When an O atom (bonded to 1 In, 1 Ga and 1 Zn; 2.70 Å from the defect) at an O vacancy (charge +2; the missing O was bonded to 2 In, 1 Ga and 1 Zn; nearest metals Ga at 2.2 Å, In at 2.3 Å, In at 2.6 Å, Zn at 3.7 Å and Zn at 3.7 Å) in low-density a-InGaZnO<sub>4</sub> (ρ = 5.53 g/cm³) is calculated with DFT-r2SCAN (remark: such values missed their lab check; a learned potential made the glass; includes a lasting rearrangement of the glass), the ¹⁷O NMR quadrupolar coupling parameter C_Q is 5.47 MHz and the EFG asymmetry parameter η is 0.42.